Calculated properties

At the LAK on r2SCAN geometries level, an O atom (of a hydroxyl; neighbours Ga at 1.92 Å (which has 5 O), In at 2.18 Å (5 O); H at 0.971 Å; 0.97 Å from the defect) at interstitial H (charge -1; as a hydroxyl; nearest metals Ga at 2.4 Å, In at 2.7 Å, Ga at 2.7 Å, In at 2.9 Å and Ga at 3.2 Å) in amorphous InGaZnO4 (cooled at 3 K/ps) (remark: such values missed their lab check; a learned potential made the glass; it may ionize in a larger cell; metals trap two of the electrons, and in HSE06 such forms are almost never as stable as charge +1; the sign means little, as η is near 1) shows a C_Q(¹⁷O) of 6.77 MHz and an asymmetry η<sub>Q</sub> of the quadrupole coupling tensor of 0.94.